Computed values

Mn3ZnCN (P-3m1) was studied in r²SCAN, where its bulk modulus equals 141 GPa.
MoIr2Zn (P4/mmm) was studied in r²SCAN, where its bulk modulus equals 265 GPa.